Calculated properties

Compound & Symmetry & Case & Theory & Result \\
\hline
Sr4PBiO & I4mm & - & r²SCAN & V/N 29 Å³/atom \\
Si$_3$C & Imm2, orthorhombic & -4.5% isotropic strain within the (001) plane & r²SCAN & electronic DOS in a window of about ±0.2 eV centered on the Fermi energy 0.185 states/eV per atom; strain energy E$_s$ 45.18 meV per atom; half-trace of the in-plane stress tensor (compression negative) -10.66 GPa \\
InAl$_3$N$_4$ & Amm2, orthorhombic & -0.8% [100] uniaxial strain & r²SCAN & strain energy E$_s$ 0.708 meV per atom; uniaxial normal stress (compression negative) -2.269 GPa \\
MnCuFe$_2$Pt$_2$Ni$_6$ & I4mm, tetragonal & - & GGA-PBEsol & E$_{form}$ 0.0 eV per atom \\
iridium (Ir) & I4/mmm, tetragonal & - & GGA-PBEsol & electronic DOS in a window of about ±0.2 eV centered on the Fermi energy 1.188 states/eV per atom; Fermi-surface average of v$_F$ 6.515 10⁵ m/s \\
B$_2$NAs & P$\bar{4}$m2, tetragonal & under 5 GPa & r²SCAN & unit-cell parameter a 2.966 Å; c 4.251 Å; calculated density 4.908 g/cm^3; ⟨d$_{NN}$⟩ 1.769 Å; d$_{min}$(B–first shell) 1.703 Å; longest B bond length in the first coordination shell 1.703 Å \\
Pb$_3$HgS$_2$Se$_2$ & R3m, rhombohedral & - & DFT-LDA & calculated band-gap energy 0.2 eV \\
LiHgSeI & R3m, rhombohedral & - & HSE & V/N 31 Å³/atom \\